Simulation summary

Formula	Symmetry	Theory	Result
cubic LaCuAuIn	F-43m, #216	DFT-r2SCAN	ΔEf -0.51 eV per atom
Cu4SnSb	F-43m	DFT-r2SCAN	number of 3d electrons per copper atom in filled states 9.8; Cu 3d-band center vs. EF (occupied states) -3.22 eV; number of 5s electrons per tin atom in filled states 1.7; Sn 5s-band center vs. EF (occupied states) -6.97 eV; number of 5p electrons per tin atom in filled states 2.8; Sn 5p-band center vs. EF (occupied states) -4.34 eV
monoclinic NiZrSe2	P2/m, #10	DFT-r2SCAN	interband imaginary permittivity ε″ at 3 eV 15; interband imaginary permittivity ε″ at 5 eV 5.4
orthorhombic ordered Mg0.5Cd0.5CoF4	Cmmm, #65	r2SCAN+U	mean atomic volume 12.3 Å³ per atom
tetragonal YCu6Si2	P4/mmm, #123	DFT-r2SCAN	⟨q_Bader⟩(Y) 1.72 e; ⟨q_Bader⟩(Cu) -0.15 e; ⟨q_Bader⟩(Si) -0.42 e
monoclinic K2(O2)F2	P2_1/c, #14	DFT-r2SCAN	ΔEf -1.91 eV per atom
monoclinic Na3TlPa2Te6	C2/m, #12	r2SCAN+rVV10	Tl-site Vzz 7.28 ×10²¹ V/m²; quadrupole asymmetry parameter for thallium 0.29
tetragonal Hf2VPt9	P4/mmm, #123	DFT-r2SCAN	Fermi-level DOS including spin-orbit effects 0.37 per eV per atom; cohesive energy including spin-orbit coupling 6.16 eV per atom
orthorhombic Sc2ZnIn5	Amm2, #38	DFT-r2SCAN	PDOS(EF) of scandium 3d orbitals per eV per atom of Sc 0.76; PDOS(EF) of zinc 3d orbitals per eV per atom of Zn 0.008; PDOS(EF) of indium 5s orbitals per eV per atom of In 0.068; PDOS(EF) of indium 5p orbitals per eV per atom of In 0.23
orthorhombic RbSr2NbO5	Immm, #71	r2SCAN shifted to the HSE06 gap	refractive index extrapolated to infinite wavelength 1.94; ε∞ 3.76; real refractive index (589 nm) 1.99; long-wavelength birefringence 0.075; optical birefringence at 589 nm 0.081; Abbe's number 28
rhombohedral Ba2NiPt	R3m, #160	r2SCAN+rVV10	average interband ε₂ between 800 and 2500 nm 19
Ca2AgZn	P4/mmm	DFT-r2SCAN	real part of the dielectric function at 633 nm -3.2; imaginary dielectric function ε2(633 nm) 5.5
trigonal Ca3Mn2Cu2As4	P-3m1, #164	r2SCAN + SOC	magnetic anisotropy energy density -0.31 MJ/m³; magnetocrystalline anisotropy energy -0.22 meV per magnetic atom
monoclinic C20H28MnNa2O26	C2/m, #12	r2SCAN+U+rVV10	manganese site moment 4.26 μB
cubic Y4RhAl12	Im-3m, #229	DFT-r2SCAN	PDOS(EF) of yttrium 4d orbitals per eV per atom of Y 0.39; PDOS(EF) of rhodium 4d orbitals per eV per atom of Rh 0.17; PDOS(EF) of aluminum 3p orbitals per eV per atom of Al 0.17
tetragonal ScHf3Rh12	P4/mmm, #123	DFT-r2SCAN	nearest-neighbour Hf–Rh distance 2.76 Å; nearest-neighbour Rh–Rh distance 2.76 Å; nearest-neighbour Sc–Rh distance 2.76 Å
monoclinic WNi2Pt6	C2/m, #12	DFT-r2SCAN	electronic density of states at the Fermi level N(EF) 0.82 per eV per atom
Ca2Pd2Cu	Fdd2	DFT-r2SCAN	PDOS(EF) of calcium 3d orbitals per eV per atom of Ca 0.26; PDOS(EF) of palladium 4d orbitals per eV per atom of Pd 0.12; PDOS(EF) of copper 3d orbitals per eV per atom of Cu 0.12
orthorhombic Sc11Pt4Al9	Cmmm, #65	DFT-r2SCAN	real part of the dielectric function at 633 nm -0.04; imaginary dielectric function ε2(633 nm) 24
orthorhombic Mg4PdPt5	Pmmm, #47	DFT-r2SCAN	resistivity–mean free path product along the worst axis 20.3 ×10⁻¹⁶ Ω m²
monoclinic C11H22INO2	P2_1, #4	r2SCAN+rVV10	electron eff. mass (8° off the (100) normal) 1.1 mₑ; electron effective mass along the b axis 1.2 mₑ; me* at 8° from c 2.3 mₑ
orthorhombic Sr2BiF	Cmce, #64	r2SCAN+rVV10 shifted to the HSE06 gap	na(589 nm) 3.71; real part of the refractive index for E ∥ b at 589 nm 3.41; refractive index along the c axis at 589 nm 4.06
orthorhombic Tb2Co2Al	Immm, #71	DFT-r2SCAN	PDOS(EF) of terbium 5d orbitals per eV per atom of Tb 0.56; PDOS(EF) of cobalt 3d orbitals per eV per atom of Co 0.73; PDOS(EF) of aluminum 3p orbitals per eV per atom of Al 0.57
hexagonal LaMgNi8B2	P6/mmm, #191	DFT-r2SCAN	⟨q_Bader⟩(La) 1.41 e; ⟨q_Bader⟩(Mg) 1.62 e; ⟨q_Bader⟩(Ni) -0.31 e; ⟨q_Bader⟩(B) -0.27 e